First-principles data

Calculations on CoGeO3 (space group C2/c) (at 300 K) with r²SCAN+U yield a cubic forces at classical thermal displacements percent of harmonic of 15, a four phonon percent of heat carrying phonons scattering of 4 and a tunnelling percent of conductivity of 5. Calculations on LiNbO₂ (space group #160) (at 600 K) with r2SCAN yield a cubic forces at classical thermal displacements percent of harmonic of 16, a four phonon percent of heat carrying phonons scattering of 27 and a tunnelling percent of conductivity of 4. Calculations on SrNi(SeO₄)₂ (space group #148) (at 300 K) with r²SCAN+U yield a cubic forces at classical thermal displacements percent of harmonic of 15, a four phonon percent of heat carrying phonons scattering of 16 and a tunnelling percent of conductivity of 21. Calculations on RhRuF₆ (space group #148) (at 300 K) with r2SCAN yield a cubic forces at classical thermal displacements percent of harmonic of 17, a four phonon percent of heat carrying phonons scattering of 9 and a tunnelling percent of conductivity of 2. With r2SCAN, we obtain for Cu3MgScSe4 (space group P-43m) (at 300 K) a cubic forces at classical thermal displacements percent of harmonic of 22, a four phonon percent of heat carrying phonons scattering of 14 and a tunnelling percent of conductivity of 6. With r²SCAN+rVV10, we obtain for CrPSe₃S (space group #12) (at 600 K) a cubic forces at classical thermal displacements percent of harmonic of 24, a four phonon percent of heat carrying phonons scattering of 16 and a tunnelling percent of conductivity of 6. Calculations on beta-LiErO₂ (at 600 K) with r2SCAN yield a cubic forces at classical thermal displacements percent of harmonic of 24, a four phonon percent of heat carrying phonons scattering of 9 and a tunnelling percent of conductivity of 21. Calculations on Cr2Al (space group I4/mmm) (at 600 K) with r2SCAN yield a cubic forces at classical thermal displacements percent of harmonic of 16, a four phonon percent of heat carrying phonons scattering of 15 and a tunnelling percent of conductivity of 0.00. Calculations on La₆TeO₁₂ (space group #148) (at 300 K) with r2SCAN yield a cubic forces at classical thermal displacements percent of harmonic of 15, a four phonon percent of heat carrying phonons scattering of 4 and a tunnelling percent of conductivity of 8. Calculations on Ca₂BiSbO₆ (space group #146) (at 300 K) with r2SCAN yield a cubic forces at classical thermal displacements percent of harmonic of 17, a four phonon percent of heat carrying phonons scattering of 5 and a tunnelling percent of conductivity of 9. With r2SCAN, we obtain for Sr₃VN₃ (space group #63) (at 300 K) a cubic forces at classical thermal displacements percent of harmonic of 16, a four phonon percent of heat carrying phonons scattering of 13 and a tunnelling percent of conductivity of 6. With r2SCAN, we obtain for La₂Pt₂O₅ (space group #84) (at 300 K) a cubic forces at classical thermal displacements percent of harmonic of 16, a four phonon percent of heat carrying phonons scattering of 4 and a tunnelling percent of conductivity of 3. Calculations on B19 VPt (at 600 K) with r2SCAN yield a cubic forces at classical thermal displacements percent of harmonic of 20, a four phonon percent of heat carrying phonons scattering of 10 and a tunnelling percent of conductivity of 1. Calculations on Li₂CoW₂O₈ (space group #2) (at 600 K) with r²SCAN+U yield a cubic forces at classical thermal displacements percent of harmonic of 21, a four phonon percent of heat carrying phonons scattering of 13 and a tunnelling percent of conductivity of 22. With r²SCAN+U, we obtain for Cr2O(PO4) (space group C2/c) (at 300 K) a cubic forces at classical thermal displacements percent of harmonic of 14, a four phonon percent of heat carrying phonons scattering of 23 and a tunnelling percent of conductivity of 7. With r2SCAN, we obtain for BaSn(PO4)2 (space group P-3) (at 600 K) a cubic forces at classical thermal displacements percent of harmonic of 19, a four phonon percent of heat carrying phonons scattering of 26 and a tunnelling percent of conductivity of 31. With r2SCAN, we obtain for TlInS₂-III (at 300 K) a cubic forces at classical thermal displacements percent of harmonic of 21, a four phonon percent of heat carrying phonons scattering of 17 and a tunnelling percent of conductivity of 12. With r2SCAN, we obtain for Mg₂ZnAs₂ (space group #156) (at 300 K) a cubic forces at classical thermal displacements percent of harmonic of 22, a four phonon percent of heat carrying phonons scattering of 12 and a tunnelling percent of conductivity of 12. Calculations on InF2 (space group C2/c) (at 300 K) with r2SCAN yield a cubic forces at classical thermal displacements percent of harmonic of 24, a four phonon percent of heat carrying phonons scattering of 25 and a tunnelling percent of conductivity of 32. Calculations on La2GeO4(CO3) (space group P-1) (at 300 K) with r2SCAN yield a cubic forces at classical thermal displacements percent of harmonic of 14, a four phonon percent of heat carrying phonons scattering of 12 and a tunnelling percent of conductivity of 16. Calculations on Zn₂PdF₆ (space group #162) (at 300 K) with r2SCAN yield a cubic forces at classical thermal displacements percent of harmonic of 21, a four phonon percent of heat carrying phonons scattering of 8 and a tunnelling percent of conductivity of 5. With r2SCAN, we obtain for InAl₂N₃ (space group #36) (at 600 K) a cubic forces at classical thermal displacements percent of harmonic of 19, a four phonon percent of heat carrying phonons scattering of 5 and a tunnelling percent of conductivity of 1. Calculations on delafossite CoPdO2 (space group R-3m) (at 600 K) with r²SCAN+U yield a cubic forces at classical thermal displacements percent of harmonic of 17, a four phonon percent of heat carrying phonons scattering of 14 and a tunnelling percent of conductivity of 0.00. With r2SCAN, we obtain for Mn₂GeS₄ (space group #62) (at 600 K) a cubic forces at classical thermal displacements percent of harmonic of 27, a four phonon percent of heat carrying phonons scattering of 15 and a tunnelling percent of conductivity of 27.